First-principles data

We ran WC on a N-on-S substitution (NS) in ZrOS (P213) (sublattice concentration 1/8) and found that its total magnetic moment per cell is 1 Bohr magnetons and its maximum site-projected spin moment is 0.572 Bohr magnetons.